Formula  Space group  System  Method  Remark  Substitutional energy [eV]
La₂Ir₅Ni₅  Pmmm  Co dopant on an Ir site (next to 4 Ir and 4 Ni), 1 in 10  PET-OMat-S (machine-learned potential)  -  0.59
AgIn5S4Se4  P-42m  N substituting for Se, 1 in 8  SevenNet-l3i5 (machine-learned potential)  -  2.90
CaPd2GeSi  I4mm  Al substituting for Si, 1 in 5  HSE  -  -0.03
Zr₂AgIn  P4/mmm  Cd dopant on an Ag site, 1 in 8  r2SCAN+SOC  doubtful: it includes the strain energy of another functional's geometry  -0.17
Ba₂LaRuO₆  R-3  N dopant on an O site, 1 in 18  HSE  not the ground state; doubtful: it includes the strain energy of another functional's geometry  4.30
epsilon-FeSi  P2₁3  Zr dopant on a Fe site, 1 in 32  GGA-PBEsol  doubtful  1.81
Cd5ZnS4Se2  P1  Br substituting for S (site 1 of 4), 1 in 8  r2SCAN+D3(BJ)-ATM+SOC  doubtful: it includes the strain energy of another functional's geometry  1.19
KLiCu₂Br₄  I222  Na dopant on a Li site, 1 in 4  HSE  doubtful: it includes the strain energy of another functional's geometry  0.16
La₃Co₂In₄  P3  Hg dopant on an In site (next to 3 In and 6 La), 1 in 12  DFT-LDA  doubtful: it includes the strain energy of another functional's geometry  -0.29
1T'-TaTe2  C2/m  Hf substituting for Ta (site 1 of 2), 1 in 9  HSE06+D3(BJ)  doubtful: it includes the strain energy of another functional's geometry  -0.95
DyCu₄Al₈  C2/m  Zn dopant on a Cu site, 1 in 8  PET-OMat-S (machine-learned potential)  -  0.83
Ni₆Cu₃Sn₂Sb  P-3m1  Li dopant on a Ni site (next to 4 Cu, 1 Sb and 3 Sn), 1 in 24  HSE  -  -0.30